Computed values

When Li3Bi (space group P63/mmc) (-2.4% uniaxial strain along [0001]) is calculated with DFT-PBE, the lowest optical phonon at the zone centre (negative if imaginary) is 37.08 cm⁻¹. We ran DFT-r2SCAN on HfTi4S5Se5 (space group P3m1) (remark: doubtful: it includes the strain energy of another functional's geometry) and found that its energy of formation is -1.40 eV per atom.